Simulation summary

We ran MACE-MPA-0 (machine-learned potential) on the (100) surface of LiBeAs in P4/nmm (14.9 Å film) and found that its specific surface energy is 0.63 J/m^2.